Computed values

[HISS] nitrogen substituting for oxygen together with added fluorine near the amorphous SiO₂/amorphous InGaZnO₄ interface, a-InGaZnO₄ side of interface 1, d = 3.0 Å (remark: one site in one model; not checked against measurements): E_bind of F (isolated-atom reference, positive = stable against loss of the atom), E_F at the amorphous InGaZnO₄ CBM = 3.55 eV
[HISS] nitrogen dangling bond with three Ga neighbours plus an added F atom, near the interface of Si₃N₄ grown on the polar faces of GaN, 1.1 Å into the GaN from its (0001̄) nitrogen-face interface with Si₃N₄ (interface 2) (remark: one site in one model; the site was built around H, so may be tight; a lower structure may be missing; the passivant doesn't stay bonded at the defect; the defect moves or rebonds away from this site; not checked against measurements): fluorine binding energy (positive when bound, relative to the free atom) for a charge-conserving reaction at q = -1 = 2.35 eV, fluorine binding energy referenced to the isolated atom (Fermi energy at the center of the GaN bandgap, positive if favorable) = 2.35 eV, energy cost of removing the bound F as a free atom with E_F at the conduction band edge of GaN = 4.04 eV
[DFT-r2SCAN] C on O's site with added F near the interface of amorphous Al2O3 on amorphous InGaZnO4, 2.8 Å into the amorphous InGaZnO4 from interface 1 (remark: one site in one model; includes a wider rearrangement of the stack; an unsure charge correction; not checked against measurements): E_b(F) at E_F = E_V of a-InGaZnO₄ (vs. free F atom, E_b > 0 means bound) = 3.02 eV, binding energy of F relative to a free F atom (positive if bound), Fermi level at midgap of amorphous InGaZnO₄ = 3.77 eV, E_bind of F (isolated-atom reference, positive = stable against loss of the atom), E_F at the amorphous InGaZnO₄ CBM = 4.53 eV
[DFT-HSE06] V_O + F near the Al₂O₃/Al₀.₂₅Ga₀.₇₅N(0001) interface, N-face (0001̄) Al₀.₂₅Ga₀.₇₅N/a-Al₂O₃ interface 2, 1.1 Å into the Al₂O₃ (remark: one site in one model; a nearby site is lower; a lower state of another sort isn't counted; a lower structure may be missing; not checked against measurements): binding energy relative to an isolated F atom (positive if bound) with the Fermi level at the valence band maximum of Al₀.₂₅Ga₀.₇₅N = 5.14 eV